DFT results

At the r²SCAN + SOC level, mobile holes (h⁺) in CsKCl2O8 in #166 (remark: The holes are so heavy that they may hop rather than move in bands, which the calculation assumes) shows a maximum S²σ/τ at 300 K of 9.4 ×10¹⁰ W/(m K² s), a maximum S²σ/τ at 600 K of 8.7 ×10¹⁰ W/(m K² s) and a maximum S²σ/τ at 900 K of 7.2 ×10¹⁰ W/(m K² s).